First-principles data

MnFe2Si3 in Cmmm, orthorhombic was studied in r²SCAN, where its volume per atom equals 10 A^3/atom.